* Ru(0001) slab with an ordered (2×2) overlayer of O adatoms in threefold hcp positions (¼ monolayer), surface Ru atom (bonded to H and 9 Ru; 1.2 Å below the adsorbate-free surface's top heavy atom; one of 2 alike) beside intact adsorbed HfCp(NMe2)3, surface coverage 0.99 nm⁻²: r2SCAN+rVV10 d_Ru-H 1.93 Å, minimum Ru–Ru bond length 2.56 Å, longest Ru-Ru bond distance 2.71 Å
* clean RuAl(110) slab, surface Ru atom (bonded to H, 6 Al and 4 Ru; level with the adsorbate-free surface's top heavy atom) beside reacted Si(OEt)4 (split into C6H15O3Si (on Al and Ru) and C2H5O (on Al and Ru)), surface coverage 1.00 nm⁻²: r2SCAN+rVV10 (remark: other products may be lower) d_Ru-H 2.03 Å, minimum Ru–Al bond length 2.49 Å, length of the longest ruthenium–aluminum bond 2.73 Å, minimum Ru–Ru bond length 2.88 Å, longest Ru-Ru bond distance 3.06 Å